| Compound | System | Theory | Remark | Reaction energy from the separated reactants to the adsorbed products [eV] | Overall reaction energy, separated reactants to separated products [eV] |
|---|---|---|---|---|---|
| amorphous SiO2 with 4.1 OH per nm² | reaction O-H* + Mo(NMe2)4 → O-Mo(NMe2)3* + HNMe2 (Mo(NMe2)4 = tetrakis(dimethylamido)molybdenum) at a full inhibitor layer of acetic acid (bound by AcOH + OH* → C2H3O2* + H2O; 3.4 per nm²), less one molecule per cell,, 1.45 nm² cell | optB88-vdW//r2SCAN+rVV10 | not checked against measurements; one patch of a glass that a learned potential made; the slab has a lower form | -1.85 | -0.77 |